First-principles data

According to MACE-MPA-0 (machine-learned potential), NbTaW$_7$ in Fmm2 has a shear modulus (Hill average) of 133.2 GPa, a Young's modulus (Hill average) of 353.5 GPa, a highest zone-centre vibration of the computed cell of 241.4 cm⁻¹, an energy of mixing from NbW8 and NbTa8 in the I4/mmm structure of -32.90 meV/atom, a Poisson's ratio (Hill average) of 0.327 and a longitudinal speed of sound in a polycrystal of 5.447 km/s.